| crystal | symmetry | functional | mean Bader charge (Rb) [e] | mean Bader charge (Na) [e] | mean Bader charge (Tl) [e] | mean Bader charge (Br) [e] |
|---|---|---|---|---|---|---|
| Rb$_{2}$NaTlBr$_{4}$ | #10 | r2SCAN+rVV10 | 0.83 | 0.89 | 0.65 | -0.80 |